First-principles data

Crystal & Symmetry & Case & Theory & Remark & Result \\
\hline
Au$_4$GeZn(010) slab & #70 & 11.3 Å film & LDA & doubtful: it includes the strain energy of another functional's geometry & surface energy per unit area 1.41 J m-2 \\
CsO2Cl & Cmcm & - & r²SCAN & - & unit-cell edge length a 6.569 Å; unit-cell parameter b 6.618 Å; c-axis length 8.466 Å; ρ$_{calc}$ 3.616 g/cc; mean nearest-neighbour (NN) spacing 1.960 Å; minimum distance between any two atoms 1.572 Å \\
Ir7Zn & Fm-3m & - & HSE06 & doubtful & density of states N(E) averaged over approximately E$_F$ ± 0.4 eV 0.515 states/eV per atom \\
AlN$_4$ScY$_2$ & #82 & - & PBEsol & - & average high-frequency dielectric constant 6.523; directionally averaged long-wavelength refractive index 2.554 \\
BaCoSi$_2$ & - & (100)-oriented film, about 10 Å thick (on the ordered crystal's own axes) & HSE06 & - & calculated band gap 0.00 eV \\
Br$_7$I$_5$Pb$_4$Sr$_2$ & #6 & - & rVV10 & - & energy of mixing ΔE$_{mix}$ (reference states: SrPb$_2$Br$_6$ and SrPb$_2$I$_6$, both in space group R$\bar{3}$m) 7.495 meV/atom \\
In$_3$Sc$_2$Sr & #123 & - & MACE-MPA-0 (machine-learned potential) & - & ΔE$_f$ -0.41 eV atom⁻¹ \\
Nb4Pd8TlInGa2 & Fmmm & - & PBEsol & - & cell volume per atom 15.9 Å³ per atom \\
Y2PdAg & Fm-3m & Zn substituting for Ag, 1 in 8 & r²SCAN & - & ΔE$_{sub}$ -0.10 eV \\
MgMo$_2$N$_4$Zn & #164 & Va$_\text{N}^{×}$ defect (next to 3 Mg and 3 Mo), 32-atom cell & PBEsol & doubtful & M$_{tot}$ per cell 0.440 μ_B; maximum site-projected spin moment 0.098 μ_B \\
Cs$_2$HSbSn & #2 & Sb$_\text{i}^{×}$ defect, 30-atom cell & r²SCAN & - & M$_{tot}$ per cell 1 μ_B; maximum site-projected spin moment 0.186 μ_B \\
FeCo5Ni12 & Cmmm & - & r²SCAN & - & calculated band gap 0.00 eV \\
AlGa$_2$Sr & #62 & Sn$_\text{Al}$ defect, 1 in 8 & r2SCAN+D3(BJ)-ATM & doubtful: it includes the strain energy of another functional's geometry & ΔE$_{sub}$ -0.01 eV \\
Cr12GaSn2 & I4/m & - & MACE-MPA-0 (machine-learned potential) & - & cell volume per atom 13.0 Å³ per atom \\
PdF$_4$ (palladium tetrafluoride) & #64 & isolated sheet, 1 layer & rVV10 & - & ΔE$_f$ -1.19 eV atom⁻¹ \\
Zn2In3 & P4/mbm & (100) surface, 14.4 Å film & HSE06 & - & workfunction 4.07 eV \\
ordered inverse spinel magnesium orthotitanate & - & Ca$_\text{Mg}$ defect (6-fold site), 1 in 8 & RS-DDH & - & calculated largest gap near E$_F$ 5.772 eV; calculated HOMO-LUMO gap 5.772 eV \\
As$_2$MnSc$_6$(10$\bar{1}$0) slab & #189 & 12.5 Å film & r2SCAN+rVV10 & - & surface energy per unit area 1.28 J m-2 \\
CoNiSi(001) slab & #62 & 3.5 Å film & HISS & - & net magnetic moment μ 0.90 μ_B/atom \\
ilmenite-type zinc metatitanate & #148 & Sb$_\text{Zn}$ defect, 1 in 8 & PBEsol & - & M$_{tot}$ per cell 0.981 μ_B; maximum site-projected spin moment 0.119 μ_B \\
Al$_6$CuNi$_3$Pt$_2$ & #38 & Au$_\text{Pt}$ defect (next to 8 Al, 1 Cu, 1 Ni and 4 Pt), 1 in 4 & r²SCAN & - & density of states N(E) averaged over approximately E$_F$ ± 0.4 eV 0.291 states/eV per atom \\
CaO$_6$SrTi$_2$(100) slab & #121 & 8.1 Å film & PBEsol & - & electron affinity χ 3.72 eV \\
Ba3In2O4S2 & I4/mmm & neutral O vacancy, 33-atom cell & r²SCAN & - & maximum host-atom displacement 0.700 Å \\
InSb & - & (110) film, about 8 Å thick & PBEsol & - & unit-cell edge length a 4.634 Å; unit-cell parameter b 11.26 Å; mean nearest-neighbour (NN) spacing 2.812 Å; vertical height h between the lowest and highest atoms 7.337 Å \\